Computed values

formula  system  theory  remark  result
HfO2 (amorphous, 6.7 surface OH per nm²)  surface O atom (bonded to Hf, and to Si of the adsorbate; accepting an H bond from O; 1.2 Å below the adsorbate-free surface's top heavy atom) beside intact adsorbed SiCl2, areal coverage of 0.84 per square nanometer  PBEsol ΔSCF on r²SCAN+rVV10 geometries  its lab check passed, but had no case like this; one small patch, and a learned potential made the glass; a bond of the surface opens  O 1s core-level binding energy (CLBE, from the surface's pre-adsorption vacuum level, aligned to one measured peak) 535.01 eV; O 1s relative binding energy (substrate line set to zero) 0.50 eV
hydroxylated monoclinic ZrO2 (001) facet with 7.5 μ-OH groups per nm²  surface O atom (bonded to 2 Zr; accepting an H bond from N; 0.8 Å below the adsorbate-free surface's top heavy atom) beside reacted Hf(NMe2)4 (turned into C8H26HfN4 (with H2 from the slab, on O)), areal coverage of 0.93 per square nanometer  r²SCAN ΔSCF on r²SCAN+rVV10 geometries  its lab check passed, but had no case like this; other products may be lower  O 1s core-level binding energy (CLBE, from the surface's pre-adsorption vacuum level, aligned to one measured peak) 534.21 eV; O 1s relative binding energy (substrate line set to zero) -0.82 eV; initial-state contribution to the O 1s core-level shift relative to the substrate peak -0.79 eV; final-state component of the O 1s CLS (referenced to the substrate line) -0.03 eV
(101)-oriented α-cristobalite SiO2 with a single-silanol surface concentration of 4.9 × 10¹⁴ cm⁻²  O atom (in C6H16O4V; bonded to C and V; accepting an H bond from O; one of 2 alike) of the adsorbed product of the step O-VO(OiPr)2* + H2O → O-V(OH)2(OiPr)2* (earlier: VO(OiPr)3 binds at O-H and loses OiPr as iPrOH), areal coverage of 0.61 per square nanometer  r²SCAN ΔSCF on r²SCAN+rVV10 geometries  its lab check passed, but had no case like this; the product may have lower forms  O 1s core-level binding energy (CLBE, from the surface's pre-adsorption vacuum level, aligned to one measured peak) 537.37 eV; O 1s relative binding energy (substrate line set to zero) -0.60 eV; initial-state contribution to the O 1s core-level shift relative to the substrate peak 0.73 eV; final-state component of the O 1s CLS (referenced to the substrate line) -1.33 eV
clean α-Al2O3(0001) slab  surface O atom (bonded to 5 Al; 2.1 Å below the adsorbate-free surface's top heavy atom; one of 3 alike) beside reacted SiMe2Cl2 (split into C2H6ClSi (on O) and Cl (on Al)), areal coverage of 0.73 per square nanometer  PBEsol ΔSCF on r²SCAN+rVV10 geometries  its lab check passed, but had no case like this; other products may be lower  O 1s core-level binding energy (CLBE, from the surface's pre-adsorption vacuum level, aligned to one measured peak) 535.98 eV; O 1s relative binding energy (substrate line set to zero) 0.52 eV